[rev-vdW-DF2] atomic O adsorbed on Rh(211) precovered with 9.4 CO per nm², 1.07 nm² cell: shortest bond from adsorbate O to surface Rh = 1.94 Å